First-principles data

| Crystal | Symmetry | Case | Theory | Remark | Result |
|---|---|---|---|---|---|
| (1 1 1) C15b YMgNi4 surface | - | top layer half a layer of Mg, then 3 Ni | DFT (r2SCAN) | - | WF 3.70 eV |
| MgCdZn2Se4 | I-42m | self-trapped hole | r2SCAN+rVV10 | no self-trapped carrier was found | trapping energy 0.00 eV |
| (1 0 0) C12H8Cl2CoN4S2 surface | P-1 | top layer half a layer of H, then CH (out of C2HS), Cl, half a layer of C, CS, H, C, N, HN, C, C, Co, C, C, HN, N, C, H, H, CS, Cl, 2 C, Cl, H, C, C2HS, 2 C, N, 2 H and CHN, from the bulk band edges | r2SCAN+rVV10 | - | valence band maximum below the vacuum level 4.93 eV |
| (1 0 1) LaCuOS surface | P4/nmm | top layer La, then CuO | DFT (r2SCAN) | - | depth of empty surface states below the conduction band minimum 0.20 eV; tensile surface stress τ averaged over in-plane directions 0.6 N/m |
| (1 1 3) In2SnBi2 surface | C2/m | top layer In (out of InBi), then Bi (out of InBi) and In | r2SCAN+rVV10 | - | WF 4.12 eV |
| Y(CN2)F | P21/m | F vacancy | r2SCAN with HSE06 band edges | - | trap level Et − Ev (+/0) 3.75 eV; trap depth Ec − Et (+/0) 0.81 eV; trap level Et − Ev (0/−) 4.01 eV; trap depth Ec − Et (0/−) 0.54 eV |
| Ba3ZnTiWO9 | P63mc | (10-10) surface, ending in half a plane of Ba2Zn2 over O, from the bulk band edges | hybrid DFT (HSE06) | - | valence band maximum below the vacuum level 5.52 eV |
| (0001) Sn3As2Se6 surface | P-3 | top layer Sn, then 3 Se | r2SCAN+rVV10 | - | WF 3.98 eV |
| alpha-Mg2V2O7 | P21/c | Pm on Mg's site, site 4e at 0.31 0.11 0.18 | r2SCAN with HSE06 band edges | further charges may be stable | E_ZPL (hole capture, initial charge 0) 3.71 eV; dFC (hole capture, initial charge state 0) 0.40 eV; mean phonon energy Eph for capture of a hole by the 0 charge state 89 meV; lower bound on the electron–phonon coupling strength (Huang–Rhys S) for hole capture at defect charge 0 4.5; classical barrier for nonradiative hole capture in charge state 0 6.87 eV; emission maximum assuming radiative hole capture by a center of charge 0 3.31 eV |
| (1 1 1) HfS2 surface | Fd-3m | top layer half a layer of Hf, then 4 S, from the bulk band edges | hybrid DFT (HSE06) | - | valence band maximum below the vacuum level 5.07 eV |
| antiperovskite Mn3SnN | - | V_{N}^× center, N-rich conditions | DFT (r2SCAN) | - | formation energy 1.99 eV |
| (1 0 1) Sc2RuIn surface | P4/mmm | top layer Sc, then Ru | DFT (r2SCAN) | - | WF 3.18 eV |
| (1 0 1) As2SeS2 surface | P21/c | top layer AsSeS, then As2S2, from the bulk band edges | r2SCAN+rVV10 | - | CBM depth below vacuum 4.64 eV |
| (0001) Ge2Sb2Se5 surface | P-3m1 | top layer Se, then Sb, from the bulk band edges | r2SCAN+rVV10 | - | valence band maximum below the vacuum level 4.89 eV |
| (0 0 1) Fe7Zn surface | I4/mmm | top layer 2 Fe, then 2 Fe and 2 Fe | DFT (r2SCAN) | - | WF 3.72 eV |
| Rh2O3(II) | - | (1 0 0) surface, top layer O, then Rh | DFT (r2SCAN) | - | Δz of surface O (positive away from the slab center) -0.04 angstrom |